Compound  Space group  Functional  Remark  Result
Cs4PtAs2  R-3m  r2SCAN+rVV10  -  formation energy relative to the convex hull 4 meV atom⁻¹; cohesion energy 2.73 eV/atom; mass density 4.79 g/cm3; ΔH_f (incl. SOC) -0.529 eV/atom
TlEuMo2O8  Pbcn, orthorhombic  r2SCAN meta-GGA  -  single-crystal elastic constant C44 12.1 GPa; single-crystal elastic constant C55 28.7 GPa; single-crystal elastic constant C66 6.2 GPa
NaLu(CO3)2  C2/c, monoclinic  r2SCAN meta-GGA  -  m_h* along b 5.2 m_e; hole effective mass m_h* at 8° from [100] 5.7 m_e; effective mass of holes at 8° to the ab-plane normal 41 m_e
SmCdB5O10  P21/c, monoclinic  HSE06 hybrid DFT  4f levels left out  calculated energy gap 6.56 eV
Sc3Fe4Si4  Immm  r2SCAN meta-GGA  -  NN Fe–Si separation 2.39 Å; NN Sc–Si separation 2.75 Å
GdIn  P4/mmm  r2SCAN meta-GGA  -  net magnetic moment μ 0.00 μB per atom
SrMgZnSn2  P4/nmm, tetragonal  r2SCAN meta-GGA  metallic, and in good metals electrons carry most of the heat  K/μ 1.65; longitudinal speed of sound 4.06 km s⁻¹; transverse speed of sound 2.35 km s⁻¹; average speed of sound 2.61 km s⁻¹; T_Debye 262 K; minimum lattice contribution to the thermal conductivity 0.56 W/mK
RbCrCl3  C2/c, monoclinic  r2SCAN+U+rVV10  -  shear modulus 8.2 GPa; tensile modulus 21.6 GPa; Poisson's ratio ν 0.32; mass density 3.12 g/cm3; bulk modulus (K) 19.6 GPa; universal elastic anisotropy (A_U) 2.9